Computed values

formula; space group; case; functional; remark; Se 3d XPS chemical shift relative to the defect-free host [eV]
2H-WSe2; P63/mmc; O on Se's site next to O on Se's site, 2H polytype, at the measured lattice, charge 0, atom: Se with 3 W at 2.52 to 2.55 Å and 1 O at 3.23 Å, 3.2 Å from the defect; PBEsol ΔSCF on r²SCAN geometries; such values missed their lab check, which had only other elements; 0.04